First-principles data

We ran PBEsol ΔSCF on r2SCAN+rVV10 geometries on a Zn atom (in CH2Zn; bonded to C, and to O of the surface) of the adsorbed product of the step O-ZnMe* + H → O-Zn(CH2)* + H2 (earlier: ZnMe2 binds at O-H and loses Me as CH4) on α-cristobalite SiO2(101) with 4.9 Q³ silanols/nm² (coverage 0.61 per nm²) (remark: its lab check passed, but had no case like this; its calibration, in a metal, may not carry over; the product may have lower forms) and found that its core-level Zn 2p3/2 binding energy (from the vacuum level of the adsorbate-free surface, calibrated to one measured line) is 1028.43 eV.
When a surface Zn atom (bonded to 3 O, and to Cl of the adsorbate; 0.1 Å above the adsorbate-free surface's top heavy atom) beside reacted SiMe3Cl (split into C3H9Si (on O) and Cl (on Zn)) on bare wurtzite ZnO(10-10) (coverage 0.75 per nm²) is calculated with r2SCAN ΔSCF on r2SCAN+rVV10 geometries (remark: its lab check passed, but had no case like this; its calibration, in a metal, may not carry over; other products may be lower), the core-level Zn 2p3/2 binding energy (from the vacuum level of the adsorbate-free surface, calibrated to one measured line) is 1027.13 eV.